Relaxed structures from a DFT study of the etch step (*N)2(*NH)Si(NH2) + HF(g) + NH3(g) → (*N)2SiF(NH2)···*NH2 + NH3(g) (HF adding across the Si-N back bond (to *NH), with NH3 as the proton's relay) on amorphous Si3N4 with 4.3 NH2 and 4.3 NH per nm²

They can include metastable forms, forms that only their symmetry keeps from distorting, and reference structures, such as a clean host or a free molecule. Many lattices were held, and may come from another functional. Learned potentials proposed many of the starting structures, and made any amorphous part.

A slab (1 F, 32 H, 47 N and 31 Si atoms), relaxed in r2SCAN+rVV10 with the first 39 atoms held:
111
Lattice="10.7284 0 0 0.5929 10.8538 0 0 0 25" pbc="T T F"
H 2.188 4.547 6
H 5.754 2.33 6.18
H 10.494 4.261 6.169
H 3.997 7.335 6.398
H 6.981 8.052 6.418
H 3.483 2.948 6.589
H 6.258 10.457 6.727
H 5.228 4.859 6.786
Si 1.007 4.577 6.898
H 1.956 8.568 7.009
H 10.335 1.802 7.179
N 3.734 6.919 7.282
Si 5.192 1.868 7.478
N 3.711 2.662 7.536
N 8.811 6.255 7.483
H 2.967 10.382 7.474
N 5.474 0.144 7.553
H 8.732 0.884 7.606
H 11.187 8.916 7.608
N 0.959 6.191 7.706
Si 7.428 7.49 7.714
N 8.138 0.096 7.828
Si 4.791 5.75 7.882
Si 2.231 7.385 7.867
N 10.335 8.554 8.019
N 1.193 3.546 8.275
Si 10.277 6.88 8.401
N 3.258 10.443 8.433
Si 10.619 2.415 8.501
N 6.178 6.616 8.522
Si 6.697 0.455 8.707
N 6.376 2.136 8.839
Si 2.889 3.427 8.774
Si 9.291 9.658 8.783
Si 8.696 4.95 8.914
N 7.897 8.588 8.904
N 9.094 3.269 8.985
N 3.942 4.813 9.137
N 2.371 7.853 9.543
Si 2.258 0.792 9.619
N 0.537 1.143 9.574
Si 3.488 9.26 9.634
Si 7.497 3.031 9.837
N 9.798 5.966 9.779
N 7.274 4.741 9.889
N 3.079 2.256 9.991
N 4.981 8.633 10.018
Si 6.642 8.912 10.041
Si 6.429 6.204 10.219
N 7.096 10.53 10.336
N 9.638 10.53 10.321
Si 3.932 5.088 10.825
N 3.413 10.556 10.817
Si 10.516 0.277 10.908
Si 1.974 7.055 11.101
N 7.04 7.591 11.101
N 5.014 6.281 11.244
N 2.306 5.333 11.288
Si 10.017 5.745 11.432
N 7.797 2.468 11.461
Si 8.409 10.338 11.513
Si 3.658 2.446 11.612
N 4.645 3.783 11.592
Si 4.725 7.938 11.634
N 0.949 9.687 11.625
N 11.111 7.038 11.747
N 10.51 4.113 11.786
N 3.039 7.983 12.146
N 4.733 1.268 12.244
N 10.478 1.358 12.299
Si 9.431 2.779 12.275
Si 4.375 10.704 12.269
Si 1.427 4.234 12.358
Si 10.624 8.554 12.392
N 8.953 8.859 12.365
Si 6.452 1.773 12.537
H 5.108 3.991 12.477
N 8.709 6.012 12.494
N 2.219 2.7 12.56
Si 7.901 7.504 12.578
N 5.27 9.282 12.605
Si 2.143 9.35 12.825
N 7.362 0.382 12.899
H 8.583 5.32 13.225
Si 1.29 1.395 13.257
N 2.93 10.813 13.327
H 5.628 9.129 13.542
H 7.684 10.657 13.708
N 6.211 2.912 13.799
N 9.075 3.261 13.912
N 0.863 8.745 13.872
N 1.277 4.819 13.997
H 7.012 3.431 14.135
H 0.838 5.732 14.069
N 7.064 7.556 14.055
H 9.162 0.377 14.328
H 9.875 3.739 14.321
H 5.565 2.66 14.533
H 2.144 4.843 14.522
H 6.791 6.707 14.525
H 1.035 7.962 14.493
H 8.756 2.55 14.558
H 7.208 8.349 14.694
N 0.901 1.68 14.92
H 10.477 9.899 14.908
H 0.779 2.661 15.154
N 9.813 10.653 15.172
F 7.481 9.954 15.336
H 8.739 10.283 15.37
H 1.633 1.301 15.512
H 9.656 0.367 15.89

A slab (1 F, 32 H, 47 N and 31 Si atoms), relaxed in r2SCAN+rVV10 with the first 39 atoms held:
111
Lattice="10.7284 0 0 0.5929 10.8538 0 0 0 25" pbc="T T F"
H 2.188 4.547 6
H 5.754 2.33 6.18
H 10.494 4.261 6.169
H 3.997 7.335 6.398
H 6.981 8.052 6.418
H 3.483 2.948 6.589
H 6.258 10.457 6.727
H 5.228 4.859 6.786
Si 1.007 4.577 6.898
H 1.956 8.568 7.009
H 10.335 1.802 7.179
N 3.734 6.919 7.282
Si 5.192 1.868 7.478
N 3.711 2.662 7.536
N 8.811 6.255 7.483
H 2.967 10.382 7.474
N 5.474 0.144 7.553
H 8.732 0.884 7.606
H 11.187 8.916 7.608
N 0.959 6.191 7.706
Si 7.428 7.49 7.714
N 8.138 0.096 7.828
Si 4.791 5.75 7.882
Si 2.231 7.385 7.867
N 10.335 8.554 8.019
N 1.193 3.546 8.275
Si 10.277 6.88 8.401
N 3.258 10.443 8.433
Si 10.619 2.415 8.501
N 6.178 6.616 8.522
Si 6.697 0.455 8.707
N 6.376 2.136 8.839
Si 2.889 3.427 8.774
Si 9.291 9.658 8.783
Si 8.696 4.95 8.914
N 7.897 8.588 8.904
N 9.094 3.269 8.985
N 3.942 4.813 9.137
N 2.371 7.853 9.543
Si 2.214 0.772 9.623
N 0.492 1.084 9.583
Si 3.514 9.245 9.627
Si 7.534 3 9.783
N 9.817 5.949 9.773
N 7.287 4.709 9.923
N 3.063 2.227 10.003
N 5.032 8.669 10.073
Si 6.731 8.962 10.144
Si 6.482 6.22 10.226
N 7.028 10.668 10.295
N 9.586 10.445 10.396
Si 3.986 5.037 10.843
N 3.302 10.505 10.834
Si 10.52 0.119 10.946
Si 1.95 7.006 11.109
N 7.143 7.596 11.135
N 8.097 2.151 11.203
Si 7.731 0.416 11.261
N 2.353 5.285 11.303
N 5.065 6.251 11.255
Si 10.011 5.657 11.424
Si 3.667 2.373 11.635
N 4.672 3.696 11.596
Si 4.708 7.897 11.641
N 10.569 4.023 11.712
N 11.101 6.929 11.817
N 0.835 9.534 11.763
Si 9.542 2.665 12.15
N 3.024 7.915 12.155
N 10.541 1.246 12.302
Si 1.453 4.181 12.348
Si 4.212 10.574 12.307
N 4.548 1.122 12.393
H 5.301 3.82 12.382
N 8.641 5.797 12.417
N 2.228 2.64 12.589
Si 10.538 8.376 12.617
N 5.218 9.218 12.645
Si 7.897 7.326 12.675
N 7.312 0.269 12.937
Si 2.081 9.215 12.897
H 8.444 5.03 13.047
N 8.967 8.537 13.063
H 7.964 10.111 13.187
Si 1.3 1.322 13.252
N 2.837 10.695 13.39
Si 5.891 1.101 13.47
H 5.464 9.02 13.609
N 9.021 3.125 13.753
H 6.15 6.279 13.909
N 6.717 7.118 13.945
N 6.175 2.676 14.037
H 7.071 3.148 13.965
N 1.254 4.756 13.992
H 0.815 5.671 14.036
N 0.928 8.589 14.025
H 9.721 3.695 14.222
H 8.809 0.012 14.256
H 8.751 2.365 14.364
H 2.124 4.802 14.514
H 1.138 7.814 14.642
F 5.395 0.235 14.743
H 5.565 3.067 14.739
H 10.64 9.802 14.752
N 0.859 1.664 14.919
H 7.079 7.245 14.881
N 10.064 10.665 15.029
H 10.163 0.605 15.14
H 0.735 2.663 15.077
H 1.608 1.347 15.528
H 9.534 10.487 15.876

A slab (1 F, 32 H, 47 N and 31 Si atoms), relaxed in r2SCAN+rVV10 with the first 39 atoms held:
111
Lattice="10.7284 0 0 0.5929 10.8538 0 0 0 25" pbc="T T F"
H 2.188 4.547 6
H 5.754 2.33 6.18
H 10.494 4.261 6.169
H 3.997 7.335 6.398
H 6.981 8.052 6.418
H 3.483 2.948 6.589
H 6.258 10.457 6.727
H 5.228 4.859 6.786
Si 1.007 4.577 6.898
H 1.956 8.568 7.009
H 10.335 1.802 7.179
N 3.734 6.919 7.282
Si 5.192 1.868 7.478
N 3.711 2.662 7.536
N 8.811 6.255 7.483
H 2.967 10.382 7.474
N 5.474 0.144 7.553
H 8.732 0.884 7.606
H 11.187 8.916 7.608
N 0.959 6.191 7.706
Si 7.428 7.49 7.714
N 8.138 0.096 7.828
Si 4.791 5.75 7.882
Si 2.231 7.385 7.867
N 10.335 8.554 8.019
N 1.193 3.546 8.275
Si 10.277 6.88 8.401
N 3.258 10.443 8.433
Si 10.619 2.415 8.501
N 6.178 6.616 8.522
Si 6.697 0.455 8.707
N 6.376 2.136 8.839
Si 2.889 3.427 8.774
Si 9.291 9.658 8.783
Si 8.696 4.95 8.914
N 7.897 8.588 8.904
N 9.094 3.269 8.985
N 3.942 4.813 9.137
N 2.371 7.853 9.543
Si 2.207 0.77 9.624
N 0.483 1.074 9.581
Si 3.515 9.247 9.626
Si 7.541 2.995 9.781
N 9.817 5.948 9.773
N 7.287 4.707 9.924
N 3.057 2.225 9.999
N 5.034 8.663 10.072
Si 6.731 8.963 10.148
Si 6.475 6.211 10.214
N 7.026 10.67 10.301
N 9.581 10.42 10.42
Si 3.985 5.037 10.845
N 3.296 10.5 10.831
Si 10.52 0.11 10.961
Si 1.95 7.006 11.107
N 7.17 7.577 11.121
N 8.132 2.146 11.178
Si 7.722 0.422 11.272
N 2.35 5.288 11.294
N 5.069 6.254 11.256
Si 10.026 5.634 11.416
Si 3.658 2.372 11.632
N 4.666 3.697 11.601
Si 4.684 7.897 11.637
N 10.585 4.015 11.705
N 11.093 6.918 11.819
N 0.843 9.523 11.786
Si 9.56 2.654 12.149
N 3.018 7.914 12.155
N 10.552 1.237 12.304
Si 4.215 10.571 12.299
N 4.556 1.115 12.358
H 5.25 3.822 12.425
Si 1.467 4.173 12.353
N 8.663 5.765 12.43
N 2.225 2.627 12.586
N 5.219 9.207 12.632
Si 7.842 7.23 12.655
Si 10.62 8.352 12.656
N 7.25 0.275 12.929
Si 2.097 9.22 12.935
H 8.479 4.994 13.063
N 8.988 8.422 13.08
Si 1.298 1.314 13.294
H 8.582 9.338 13.275
N 2.859 10.692 13.397
Si 5.851 1.116 13.483
H 5.493 9.04 13.594
H 7.979 0.314 13.673
N 9.025 3.092 13.753
H 6.05 6.327 13.915
H 7.075 3.094 13.978
N 1.295 4.767 13.987
H 0.958 5.723 14.041
N 6.712 7.093 13.953
N 0.952 8.568 14.035
N 6.139 2.698 14.055
H 9.724 3.67 14.215
H 8.856 2.282 14.345
H 2.15 4.702 14.53
H 1.136 7.875 14.745
F 5.31 0.288 14.759
N 0.895 1.664 14.941
H 5.692 2.965 14.921
H 7.103 7.166 14.883
H 0.802 2.655 15.144
H 9.992 9.965 15.117
N 9.034 0.05 15.272
H 9.869 0.632 15.39
H 1.577 1.261 15.574
H 8.52 0.036 16.147

A slab (1 F, 32 H, 47 N and 31 Si atoms), relaxed in r2SCAN+rVV10 with the first 39 atoms held:
111
Lattice="10.7284 0 0 0.5929 10.8538 0 0 0 25" pbc="T T F"
H 2.188 4.547 6
H 5.754 2.33 6.18
H 10.494 4.261 6.169
H 3.997 7.335 6.398
H 6.981 8.052 6.418
H 3.483 2.948 6.589
H 6.258 10.457 6.727
H 5.228 4.859 6.786
Si 1.007 4.577 6.898
H 1.956 8.568 7.009
H 10.335 1.802 7.179
N 3.734 6.919 7.282
Si 5.192 1.868 7.478
N 3.711 2.662 7.536
N 8.811 6.255 7.483
H 2.967 10.382 7.474
N 5.474 0.144 7.553
H 8.732 0.884 7.606
H 11.187 8.916 7.608
N 0.959 6.191 7.706
Si 7.428 7.49 7.714
N 8.138 0.096 7.828
Si 4.791 5.75 7.882
Si 2.231 7.385 7.867
N 10.335 8.554 8.019
N 1.193 3.546 8.275
Si 10.277 6.88 8.401
N 3.258 10.443 8.433
Si 10.619 2.415 8.501
N 6.178 6.616 8.522
Si 6.697 0.455 8.707
N 6.376 2.136 8.839
Si 2.889 3.427 8.774
Si 9.291 9.658 8.783
Si 8.696 4.95 8.914
N 7.897 8.588 8.904
N 9.094 3.269 8.985
N 3.942 4.813 9.137
N 2.371 7.853 9.543
Si 2.253 0.792 9.617
N 0.532 1.142 9.574
Si 3.486 9.26 9.634
Si 7.497 3.031 9.837
N 9.807 5.956 9.784
N 7.27 4.739 9.883
N 3.078 2.254 9.988
N 4.979 8.636 10.031
Si 6.642 8.906 10.042
Si 6.427 6.201 10.218
N 7.091 10.526 10.337
N 9.632 10.525 10.324
Si 3.92 5.103 10.819
N 3.406 10.556 10.814
Si 10.51 0.275 10.909
Si 1.961 7.068 11.1
N 7.055 7.58 11.087
N 5.013 6.285 11.249
N 2.293 5.349 11.261
Si 10.03 5.735 11.446
N 7.791 2.47 11.464
Si 8.403 10.335 11.514
Si 3.655 2.448 11.606
N 4.636 3.792 11.585
Si 4.706 7.939 11.643
N 0.942 9.684 11.623
N 10.535 4.108 11.832
N 11.103 7.052 11.755
N 4.731 1.267 12.231
N 3.025 7.991 12.154
N 10.471 1.352 12.3
Si 9.427 2.785 12.291
Si 4.369 10.704 12.262
Si 1.472 4.265 12.388
Si 10.61 8.565 12.407
N 8.933 8.859 12.384
Si 6.44 1.781 12.53
H 5.059 4.037 12.473
N 8.703 5.992 12.489
N 2.226 2.697 12.557
Si 7.897 7.483 12.566
N 5.27 9.282 12.612
Si 2.13 9.363 12.833
N 7.355 0.39 12.899
Si 1.282 1.414 13.22
H 8.669 5.338 13.267
N 2.927 10.826 13.32
H 5.521 9.113 13.58
H 7.638 10.643 13.661
N 6.197 2.854 13.841
N 9.003 3.227 13.918
N 1.636 4.992 13.941
N 0.84 8.789 13.885
H 1.395 5.971 14.01
N 7.015 7.479 14.028
H 6.804 3.627 14.061
H 8.369 2.61 14.412
H 5.338 2.831 14.368
H 9.85 3.321 14.474
H 6.829 6.599 14.482
H 0.985 8.042 14.554
H 8.97 0.485 14.67
H 1.288 4.474 14.737
H 7.115 8.239 14.697
N 0.873 1.937 14.827
H 10.334 9.941 15.017
H 0.257 1.307 15.326
H 1.713 2.04 15.389
N 9.637 10.609 15.381
F 7.314 9.879 15.489
H 8.354 10.142 15.496
H 9.374 0.155 16.252

A slab (1 F, 32 H, 47 N and 31 Si atoms), relaxed in r2SCAN+rVV10 with the first 39 atoms held:
111
Lattice="10.7284 0 0 0.5929 10.8538 0 0 0 25" pbc="T T F"
H 2.188 4.547 6
H 5.754 2.33 6.18
H 10.494 4.261 6.169
H 3.997 7.335 6.398
H 6.981 8.052 6.418
H 3.483 2.948 6.589
H 6.258 10.457 6.727
H 5.228 4.859 6.786
Si 1.007 4.577 6.898
H 1.956 8.568 7.009
H 10.335 1.802 7.179
N 3.734 6.919 7.282
Si 5.192 1.868 7.478
N 3.711 2.662 7.536
N 8.811 6.255 7.483
H 2.967 10.382 7.474
N 5.474 0.144 7.553
H 8.732 0.884 7.606
H 11.187 8.916 7.608
N 0.959 6.191 7.706
Si 7.428 7.49 7.714
N 8.138 0.096 7.828
Si 4.791 5.75 7.882
Si 2.231 7.385 7.867
N 10.335 8.554 8.019
N 1.193 3.546 8.275
Si 10.277 6.88 8.401
N 3.258 10.443 8.433
Si 10.619 2.415 8.501
N 6.178 6.616 8.522
Si 6.697 0.455 8.707
N 6.376 2.136 8.839
Si 2.889 3.427 8.774
Si 9.291 9.658 8.783
Si 8.696 4.95 8.914
N 7.897 8.588 8.904
N 9.094 3.269 8.985
N 3.942 4.813 9.137
N 2.371 7.853 9.543
Si 2.258 0.794 9.618
N 0.537 1.146 9.575
Si 3.487 9.26 9.631
Si 7.494 3.031 9.843
N 9.803 5.96 9.785
N 7.271 4.74 9.884
N 3.08 2.26 9.991
N 4.979 8.632 10.027
Si 6.642 8.904 10.042
Si 6.426 6.199 10.218
N 7.094 10.524 10.33
N 9.636 10.535 10.317
Si 3.927 5.098 10.825
N 3.41 10.555 10.81
Si 10.514 0.277 10.906
Si 1.964 7.067 11.101
N 7.061 7.574 11.086
N 5.012 6.289 11.249
N 2.299 5.348 11.266
Si 10.036 5.733 11.44
N 7.782 2.477 11.476
Si 8.406 10.335 11.503
Si 3.662 2.454 11.608
N 4.648 3.797 11.61
Si 4.7 7.942 11.638
N 0.953 9.683 11.602
N 10.531 4.105 11.827
N 11.108 7.05 11.761
N 4.735 1.265 12.205
N 3.023 7.993 12.156
N 10.48 1.35 12.303
Si 9.421 2.766 12.298
Si 4.375 10.707 12.254
Si 1.468 4.267 12.389
Si 10.616 8.574 12.396
N 8.945 8.864 12.363
H 5.062 4.053 12.503
N 8.698 5.988 12.485
Si 6.445 1.759 12.557
N 2.23 2.704 12.558
Si 7.909 7.498 12.558
N 5.27 9.28 12.605
Si 2.132 9.373 12.827
N 7.352 0.364 12.884
Si 1.292 1.417 13.218
N 2.933 10.831 13.314
H 8.882 5.578 13.392
H 5.59 9.138 13.556
H 7.677 10.625 13.667
N 6.137 2.777 13.921
N 1.617 5.007 13.938
N 0.828 8.832 13.876
N 8.983 3.001 13.968
H 1.455 6.003 13.987
H 8.383 3.804 14.116
N 7.121 7.517 14.063
H 5.246 2.575 14.358
H 6.634 6.713 14.427
H 9.823 3.095 14.538
H 6.869 2.782 14.617
H 0.944 8.128 14.594
H 1.222 4.529 14.736
H 7.163 8.304 14.707
N 0.887 1.943 14.827
H 8.897 0.862 14.852
H 10.213 10.219 14.897
H 1.734 2.159 15.345
H 0.371 1.261 15.37
N 9.57 10.849 15.395
F 7.308 9.971 15.464
H 8.345 10.337 15.484
H 9.359 0.203 16.312

A slab (1 F, 32 H, 47 N and 31 Si atoms), relaxed in r2SCAN+rVV10 with the first 39 atoms held:
111
Lattice="10.7284 0 0 0.5929 10.8538 0 0 0 25" pbc="T T F"
H 2.188 4.547 6
H 5.754 2.33 6.18
H 10.494 4.261 6.169
H 3.997 7.335 6.398
H 6.981 8.052 6.418
H 3.483 2.948 6.589
H 6.258 10.457 6.727
H 5.228 4.859 6.786
Si 1.007 4.577 6.898
H 1.956 8.568 7.009
H 10.335 1.802 7.179
N 3.734 6.919 7.282
Si 5.192 1.868 7.478
N 3.711 2.662 7.536
N 8.811 6.255 7.483
H 2.967 10.382 7.474
N 5.474 0.144 7.553
H 8.732 0.884 7.606
H 11.187 8.916 7.608
N 0.959 6.191 7.706
Si 7.428 7.49 7.714
N 8.138 0.096 7.828
Si 4.791 5.75 7.882
Si 2.231 7.385 7.867
N 10.335 8.554 8.019
N 1.193 3.546 8.275
Si 10.277 6.88 8.401
N 3.258 10.443 8.433
Si 10.619 2.415 8.501
N 6.178 6.616 8.522
Si 6.697 0.455 8.707
N 6.376 2.136 8.839
Si 2.889 3.427 8.774
Si 9.291 9.658 8.783
Si 8.696 4.95 8.914
N 7.897 8.588 8.904
N 9.094 3.269 8.985
N 3.942 4.813 9.137
N 2.371 7.853 9.543
Si 2.258 0.794 9.617
N 0.537 1.146 9.575
Si 3.487 9.26 9.631
Si 7.494 3.031 9.843
N 9.803 5.96 9.786
N 7.271 4.74 9.885
N 3.08 2.259 9.99
N 4.979 8.633 10.028
Si 6.643 8.904 10.042
Si 6.426 6.199 10.218
N 7.093 10.523 10.33
N 9.635 10.536 10.318
Si 3.927 5.099 10.824
N 3.409 10.554 10.81
Si 10.514 0.279 10.906
Si 1.964 7.068 11.102
N 7.062 7.573 11.085
N 5.012 6.289 11.249
N 2.299 5.349 11.266
Si 10.037 5.734 11.441
N 7.779 2.477 11.476
Si 8.405 10.337 11.503
Si 3.661 2.454 11.606
N 4.648 3.797 11.609
Si 4.699 7.942 11.639
N 0.951 9.685 11.604
N 10.532 4.107 11.831
N 11.108 7.052 11.762
N 4.734 1.265 12.202
N 3.023 7.993 12.158
N 10.478 1.353 12.302
Si 9.42 2.768 12.298
Si 4.374 10.707 12.253
Si 1.47 4.268 12.389
Si 10.615 8.576 12.398
N 8.943 8.865 12.365
H 5.06 4.056 12.503
N 8.699 5.99 12.486
Si 6.442 1.759 12.557
N 2.231 2.703 12.558
Si 7.908 7.498 12.558
N 5.271 9.281 12.606
Si 2.131 9.375 12.828
N 7.35 0.366 12.886
Si 1.289 1.419 13.218
N 2.933 10.833 13.315
H 8.885 5.581 13.395
H 5.579 9.138 13.56
H 7.667 10.621 13.661
N 6.13 2.776 13.923
N 1.627 5.005 13.939
N 0.827 8.833 13.877
N 8.968 3.01 13.963
H 1.469 6.002 13.99
H 8.341 3.796 14.09
N 7.115 7.511 14.061
H 5.229 2.593 14.346
H 6.629 6.704 14.418
H 9.797 3.134 14.541
H 6.85 2.771 14.631
H 0.945 8.126 14.593
H 1.232 4.527 14.737
H 7.15 8.296 14.707
H 8.877 0.855 14.847
N 0.871 1.942 14.823
H 10.203 10.218 14.901
H 0.32 1.269 15.343
H 1.708 2.129 15.367
N 9.553 10.845 15.394
F 7.294 9.96 15.464
H 8.331 10.328 15.481
H 9.335 0.204 16.312

A slab (1 F, 32 H, 47 N and 31 Si atoms), relaxed in r2SCAN+rVV10 with the first 39 atoms held:
111
Lattice="10.7284 0 0 0.5929 10.8538 0 0 0 25" pbc="T T F"
H 2.188 4.547 6
H 5.754 2.33 6.18
H 10.494 4.261 6.169
H 3.997 7.335 6.398
H 6.981 8.052 6.418
H 3.483 2.948 6.589
H 6.258 10.457 6.727
H 5.228 4.859 6.786
Si 1.007 4.577 6.898
H 1.956 8.568 7.009
H 10.335 1.802 7.179
N 3.734 6.919 7.282
Si 5.192 1.868 7.478
N 3.711 2.662 7.536
N 8.811 6.255 7.483
H 2.967 10.382 7.474
N 5.474 0.144 7.553
H 8.732 0.884 7.606
H 11.187 8.916 7.608
N 0.959 6.191 7.706
Si 7.428 7.49 7.714
N 8.138 0.096 7.828
Si 4.791 5.75 7.882
Si 2.231 7.385 7.867
N 10.335 8.554 8.019
N 1.193 3.546 8.275
Si 10.277 6.88 8.401
N 3.258 10.443 8.433
Si 10.619 2.415 8.501
N 6.178 6.616 8.522
Si 6.697 0.455 8.707
N 6.376 2.136 8.839
Si 2.889 3.427 8.774
Si 9.291 9.658 8.783
Si 8.696 4.95 8.914
N 7.897 8.588 8.904
N 9.094 3.269 8.985
N 3.942 4.813 9.137
N 2.371 7.853 9.543
Si 2.261 0.792 9.618
N 0.541 1.14 9.563
Si 3.49 9.259 9.631
Si 7.496 3.032 9.837
N 9.796 5.968 9.781
N 7.275 4.743 9.89
N 3.079 2.257 9.994
N 4.983 8.63 10.007
Si 6.643 8.919 10.044
Si 6.429 6.205 10.219
N 7.103 10.534 10.341
N 9.643 10.527 10.314
Si 3.932 5.085 10.826
N 3.417 10.555 10.816
Si 10.52 0.275 10.895
Si 1.975 7.051 11.098
N 7.028 7.598 11.113
N 5.014 6.278 11.245
N 2.306 5.329 11.288
Si 10.015 5.746 11.436
N 7.794 2.468 11.457
Si 8.422 10.341 11.517
Si 3.662 2.445 11.615
N 4.646 3.782 11.595
Si 4.728 7.938 11.624
N 0.956 9.688 11.617
N 0.386 7.036 11.748
N 10.505 4.115 11.795
N 3.042 7.979 12.139
N 4.737 1.266 12.247
N 10.489 1.36 12.271
Si 9.429 2.767 12.27
Si 4.378 10.705 12.269
Si 1.425 4.232 12.36
Si 10.634 8.558 12.388
N 8.968 8.858 12.352
Si 6.46 1.762 12.545
H 5.12 3.986 12.475
N 8.707 6.019 12.501
N 2.222 2.7 12.566
Si 7.913 7.518 12.576
N 5.256 9.28 12.601
Si 2.153 9.351 12.812
N 7.382 0.38 12.897
Si 1.279 1.391 13.235
H 8.569 5.328 13.23
N 2.928 10.817 13.325
H 5.723 9.133 13.489
N 6.212 2.903 13.806
H 7.873 10.712 13.776
N 9.068 3.207 13.917
N 0.88 8.732 13.866
N 1.282 4.814 14.002
H 0.827 5.718 14.079
N 7.108 7.642 14.071
H 7.032 3.378 14.164
H 9.849 3.708 14.332
H 1.072 7.915 14.435
H 8.811 2.437 14.525
H 5.563 2.636 14.533
H 2.159 4.856 14.511
H 6.689 6.849 14.53
H 7.352 8.403 14.709
N 0.86 1.67 14.903
H 0.733 2.655 15.12
H 10.67 9.76 15.113
F 7.789 10.044 15.41
H 9.974 0.477 15.524
H 1.613 1.323 15.49
H 8.971 10.274 15.585
N 10.16 10.412 15.746
H 10.407 10.189 16.705

A slab (1 F, 29 H, 46 N and 31 Si atoms), relaxed in r2SCAN+rVV10 with the first 39 atoms held:
107
Lattice="10.7284 0 0 0.5929 10.8538 0 0 0 25" pbc="T T F"
H 2.188 4.547 6
H 5.754 2.33 6.18
H 10.494 4.261 6.169
H 3.997 7.335 6.398
H 6.981 8.052 6.418
H 3.483 2.948 6.589
H 6.258 10.457 6.727
H 5.228 4.859 6.786
Si 1.007 4.577 6.898
H 1.956 8.568 7.009
H 10.335 1.802 7.179
N 3.734 6.919 7.282
Si 5.192 1.868 7.478
N 3.711 2.662 7.536
N 8.811 6.255 7.483
H 2.967 10.382 7.474
N 5.474 0.144 7.553
H 8.732 0.884 7.606
H 11.187 8.916 7.608
N 0.959 6.191 7.706
Si 7.428 7.49 7.714
N 8.138 0.096 7.828
Si 4.791 5.75 7.882
Si 2.231 7.385 7.867
N 10.335 8.554 8.019
N 1.193 3.546 8.275
Si 10.277 6.88 8.401
N 3.258 10.443 8.433
Si 10.619 2.415 8.501
N 6.178 6.616 8.522
Si 6.697 0.455 8.707
N 6.376 2.136 8.839
Si 2.889 3.427 8.774
Si 9.291 9.658 8.783
Si 8.696 4.95 8.914
N 7.897 8.588 8.904
N 9.094 3.269 8.985
N 3.942 4.813 9.137
N 2.371 7.853 9.543
Si 2.199 0.77 9.622
N 0.477 1.079 9.586
Si 3.512 9.245 9.623
Si 7.552 2.991 9.76
N 9.821 5.937 9.775
N 7.274 4.7 9.917
N 3.055 2.225 10.005
N 5.033 8.668 10.066
Si 6.728 8.959 10.145
Si 6.477 6.218 10.21
N 7.013 10.668 10.301
N 9.566 10.434 10.416
N 3.287 10.5 10.821
Si 3.963 5.055 10.854
Si 10.502 0.121 10.967
Si 1.943 7.018 11.109
N 7.169 7.579 11.118
N 8.091 2.156 11.174
N 5.065 6.262 11.232
Si 7.703 0.431 11.26
N 2.336 5.295 11.291
Si 10.031 5.636 11.429
Si 4.682 7.901 11.632
Si 3.627 2.377 11.653
H 5.597 3.63 11.658
N 4.593 3.745 11.736
N 10.593 4.011 11.74
N 11.087 6.94 11.81
N 0.839 9.535 11.776
N 3.017 7.93 12.148
Si 9.511 2.683 12.176
N 4.559 1.111 12.334
N 10.499 1.244 12.314
Si 4.197 10.572 12.282
Si 1.478 4.205 12.398
N 8.654 5.772 12.416
N 2.206 2.626 12.599
N 5.218 9.219 12.623
Si 7.843 7.234 12.658
Si 10.612 8.367 12.663
N 7.256 0.293 12.943
Si 2.09 9.238 12.933
H 8.573 5.014 13.099
N 8.979 8.437 13.079
Si 1.255 1.334 13.273
H 8.589 9.349 13.321
N 2.848 10.719 13.381
H 8.031 0.633 13.52
Si 5.791 1.033 13.514
H 5.451 9.032 13.593
N 8.827 3.12 13.68
H 5.455 3.323 13.842
H 7.86 2.93 13.944
H 6.031 6.339 13.898
N 6.694 7.104 13.938
N 1.56 4.922 13.957
H 1.274 5.889 14.03
N 0.946 8.597 14.028
N 5.997 2.57 14.256
H 9.456 3.227 14.465
F 5.34 0.1 14.745
H 1.187 4.371 14.72
N 0.747 1.855 14.842
H 1.096 7.97 14.802
H 7.056 7.2 14.877
H 10.759 1.27 15.258
H 5.882 2.584 15.261
H 1.513 1.928 15.504
